First-principles data

Compound; Symmetry; Case; Functional; Result
B2 ZnY; -; +2% biaxial strain in (111), no Poisson relaxation; PBEsol; "mean distance to the nearest neighbour 3.048 Å; shortest distance from Zn to its first shell of neighbours 3.048 Å; longest distance from Zn to its first shell of neighbours 3.102 Å"
Ti2Ta2Si3Ge; Pm; constrained to the W2Ti2Si3Ge lattice; PBEsol; "mean distance to the nearest neighbour 2.572 Å; mean distance from the Ta site to its 12 nearest neighbours 2.795 Å"
HfPtS2Se2; Pm; +1.5% shear strain between [010] and [100]; PBE+D3(BJ); "mean distance to the nearest neighbour 2.478 Å; shortest distance from S to its first shell of neighbours 2.413 Å; longest distance from S to its first shell of neighbours 2.579 Å"
Cu3Au-type Cu3Pd; -; +2% biaxial strain in (111), no Poisson relaxation; r2SCAN; "mean distance to the nearest neighbour 2.615 Å; shortest distance from Cu to its first shell of neighbours 2.615 Å; longest distance from Cu to its first shell of neighbours 2.649 Å"
lead hafnate (PbHfO3); Pm-3m; constrained to the PbTiO3 lattice; r2SCAN; "mean distance to the nearest neighbour 2.133 Å; mean distance from the Hf site to its 6 nearest neighbours 1.970 Å"
VTi2S4Se2; P3m1; -3% biaxial strain in (0001), no Poisson relaxation; PBE+D3(BJ); "mean distance to the nearest neighbour 2.394 Å; shortest distance from V to its first shell of neighbours 2.351 Å; longest distance from V to its first shell of neighbours 2.354 Å"
BiSbTe2; P3m1; -3.6% biaxial strain in (0001), no Poisson relaxation; PBE+D3(BJ); "mean distance to the nearest neighbour 3.008 Å; shortest distance from Te to its first shell of neighbours 2.965 Å; longest distance from Te to its first shell of neighbours 3.282 Å"
VWS3Te; P3m1; on the lattice of TaWS3Te; PBE+D3(BJ); "mean distance to the nearest neighbour 2.456 Å; mean distance from the V site to its 6 nearest neighbours 2.394 Å"
Ni6HfGe3Si3; P-6m2; -2.25% biaxial strain in (0001), no Poisson relaxation; PBEsol; "mean distance to the nearest neighbour 2.387 Å; shortest distance from Si to its first shell of neighbours 2.349 Å; longest distance from Si to its first shell of neighbours 2.622 Å"
VCaLiF6; P-31c; constrained to the LiCaInF6 lattice; PBE; "mean distance to the nearest neighbour 2.034 Å; mean distance from the V site to its 6 nearest neighbours 1.973 Å"
H2TaBiS6; R3; constrained to the H2TaNbS6 lattice; PBE+D3(BJ); "mean distance to the nearest neighbour 1.937 Å; mean distance from the Bi site to its 6 nearest neighbours 2.695 Å"
AlGaInP3; P3m1; +2% biaxial strain in (0001), no Poisson relaxation; PBEsol; "mean distance to the nearest neighbour 2.410 Å; shortest distance from Al to its first shell of neighbours 2.368 Å; longest distance from Al to its first shell of neighbours 2.438 Å"
Pt2Ti2GeSi; P-4m2; +1.5% biaxial strain in (001), no Poisson relaxation; PBEsol; "mean distance to the nearest neighbour 2.563 Å; shortest distance from Pt to its first shell of neighbours 2.547 Å; longest distance from Pt to its first shell of neighbours 2.595 Å"
NbAlC2; P3m1; on the lattice of NbSiC2; PBE; "mean distance to the nearest neighbour 1.987 Å; mean distance from the Al site to its 4 nearest neighbours 1.997 Å"
RbYCdN2; P222; +2.4% biaxial strain in the (100) plane, other dimensions held; PBEsol; "mean distance to the nearest neighbour 2.503 Å; shortest distance from Cd to its first shell of neighbours 2.384 Å; longest distance from Cd to its first shell of neighbours 2.385 Å"
VAuO2; R-3m; uniaxially strained by +2.25% along [0001], zero transverse strain; PBE+D3(BJ); "mean distance to the nearest neighbour 2.151 Å; shortest distance from O to its first shell of neighbours 1.930 Å; longest distance from O to its first shell of neighbours 1.930 Å"
ZnSnP2; I-42d; on the lattice of ZnGeP2; r2SCAN; "mean distance to the nearest neighbour 2.308 Å; mean distance from the Sn site to its 4 nearest neighbours 2.431 Å"
Cd3S2Te; C2/m; applied [010]–[100] shear of +1.5%; PBEsol; "mean distance to the nearest neighbour 2.690 Å; shortest distance from S to its first shell of neighbours 2.631 Å; longest distance from S to its first shell of neighbours 2.921 Å"
ScLuMg6; P-6m2; applied [11-20]–[0001] shear of +1.8%; PBEsol; "mean distance to the nearest neighbour 3.124 Å; shortest distance from Mg to its first shell of neighbours 3.118 Å; longest distance from Mg to its first shell of neighbours 3.260 Å"
SnVSe4; P-3m1; applied [1-100]–[0001] shear of +3.6%; PBE+D3(BJ); "mean distance to the nearest neighbour 2.610 Å; shortest distance from Se to its first shell of neighbours 2.542 Å; longest distance from Se to its first shell of neighbours 2.695 Å"
Li4PCl; R-3m; -4.5% biaxial strain in (0001), no Poisson relaxation; PBEsol; "mean distance to the nearest neighbour 2.380 Å; shortest distance from Cl to its first shell of neighbours 2.595 Å; longest distance from Cl to its first shell of neighbours 2.595 Å"
BST50 (BaSrTi2O6); P4/mmm; applied [110]–[001] shear of +3%; r2SCAN; "mean distance to the nearest neighbour 2.101 Å; shortest distance from O to its first shell of neighbours 1.921 Å; longest distance from O to its first shell of neighbours 2.037 Å"
ScB5P; P4mm; on the lattice of SmB5P; PBE; "mean distance to the nearest neighbour 1.806 Å; mean distance from the Sc site to its 24 nearest neighbours 3.285 Å"
K2BaS2; P-3m1; uniaxially strained by +1% along [11-20], zero transverse strain; PBEsol; "mean distance to the nearest neighbour 3.080 Å; shortest distance from S to its first shell of neighbours 3.038 Å; longest distance from S to its first shell of neighbours 3.324 Å"